[HSE06-D3(BJ)//r2SCAN+rVV10] (101)-oriented alpha-cristobalite SiO2 with a silanol number of 4.9 OH/nm2 (all single silanols), reaction O-SnMe(NMe2)2* + NH3 → O-SnMe(NH2)(NMe2)* + HNMe2 (co-reactant's ligand exchange; following O-H* + SnMe(NMe2)3 → O-SnMe(NMe2)2* + HNMe2; the grafted Sn is bonded to one O of the surface), periodic cell with a 1.63 nm² cross section: vacuum-referenced LUMO level of the slab after the step and desorption of any gaseous product = -1.22 eV